DFT results

## strontium thioaluminate (SrAl2S4) in I422, no. 97
rev-vdW-DF2 results
theoretical band gap: 3.79 eV

## Cs2SeF2Cl4 in I4/mmm, no. 139, +2.25% uniaxial strain along [110], other dimensions held
r2SCAN+SOC results
theoretical band gap: 2.80 eV

## HfSe2I2 in C2/m, no. 12
rVV10 results
theoretical band gap: 1.09 eV

## CaPdGa2Pb in I4mm, no. 107
DFT-HSE06 results
theoretical band gap: 0.00 eV

## Y6Ge3Se2S in C2/m, no. 12
HISS results
theoretical band gap: 0.00 eV

## Cu2Al in P-3m1, no. 164
DFT-PBEsol results
theoretical band gap: 0.00 eV

## Te2As2S in R-3m, no. 166, at 1 GPa
rev-vdW-DF2 results
theoretical band gap: 0.40 eV

## CaMg2H6 in P4/mmm, no. 123, on the lattice of SrMg2H6
vdW-DF-C09 results
theoretical band gap: 2.57 eV

## Li2RbPS4 in I-42m, no. 121
TPSSh results
theoretical band gap: 3.41 eV

## CsInTe2 in C2, no. 5
DFT-HSE06 results
theoretical band gap: 2.27 eV
lab value: CsInTe2 (I4/mcm): band gap 2.16 eV

## sodium hexafluoroarsenate (NaAsF6) in R-3, no. 148
PBE0@PBE results
theoretical band gap: 8.93 eV

## Gd2S3-type scandium oxide in Pnma, no. 62
DFT-HSE06 results
theoretical band gap: 4.04 eV
lab value: Sc2O3 (Ia-3): band gap 5.7 eV

## AgLa2Y in I-4m2, no. 119
DFT-PBEsol results
theoretical band gap: 0.00 eV

## NbPt2 in Immm, +0.8% biaxial strain in the (001) plane
PBEsol+DMFT results
theoretical band gap: 0.00 eV

## LiGaSbH in P3m1
DD-RSH-CAM results
theoretical band gap: 1.24 eV

## Bi2Sn3Sb6 in R3m, no. 160
DFT-PBEsol results
theoretical band gap: 0.00 eV

## Ru5Ge in P2/m, no. 10, +2% uniaxial strain along [010], other dimensions held
r2SCAN+SOC results
theoretical band gap: 0.00 eV

## potassium fluoroselenite (KSeO2F) in P21/m, no. 11, +1.6% uniaxial strain along [100], other dimensions held
evGW0@r2SCAN results
theoretical band gap: 7.59 eV

## HfPtNiZn in F-43m, no. 216, +2% biaxial strain in the (111) plane, other dimensions held
DFT-HSE06 results
theoretical band gap: 0.00 eV

## SiSO in I212121, no. 24
DFT-PBEsol results
theoretical band gap: 3.38 eV

## Y10PN in P2/m, no. 10, +3% biaxial strain in the (001) plane, other dimensions held
HISS results
theoretical band gap: 0.00 eV

## ordered Ta0.5Nb0.5 in Cmmm, no. 65
DFT-HSE06 results
theoretical band gap: 0.00 eV

## ordered Ga0.4Al0.6P0.2Sb0.8 in R3m, no. 160
B3LYP results
theoretical band gap: 0.87 eV

## SnSTe in P63mc, no. 186, -1% uniaxial strain along [1-100]
PBEsol+D3(BJ) results
theoretical band gap: 0.00 eV

## AgInSn in P63mc, no. 186
r2SCAN+rVV10 results
theoretical band gap: 0.00 eV

## YLiSTe in R-3m, no. 166
DFT (LDA) results
theoretical band gap: 1.86 eV

## Y2ZnIn in Fm-3m, no. 225, +1.5% biaxial strain in the (110) plane, other dimensions held
DFT-HSE06 results
theoretical band gap: 0.00 eV

## stannite Cu2HgSiTe4, +1.6% uniaxial strain along [100]
GW (G0W0 from r2SCAN) results
theoretical band gap: 0.45 eV

## PbHg5Se2Te4 in Cm, at 2 GPa
DFT-HSE06 results
theoretical band gap: 0.63 eV

## Be4Se3O in P-43m, no. 215, -2% uniaxial strain along [110]
DFT-HSE06 results
theoretical band gap: 2.38 eV

## LaNi2Si in R-3m, no. 166
HISS results
theoretical band gap: 0.00 eV

## AlB2As3 in I-4m2
DFT-r2SCAN results
theoretical band gap: 0.90 eV